LAK on r2SCAN geometries predicts that an O atom (bonded to 2 In and 1 Ga; 3.56 Å from the defect) at interstitial H (charge +1; as a hydroxyl; nearest metals Ga at 2.5 Å, Ga at 2.7 Å, In at 2.8 Å, Ga at 3.3 Å and Ga at 3.9 Å) in InGaZnO4 in a low-density amorphous state at 4.75 g/cm³ (remark: such values missed their lab check; a learned potential made the glass; includes a lasting rearrangement of the glass) has an electric quadrupole coupling constant C_Q of the O-17 nucleus of 5.51 MHz.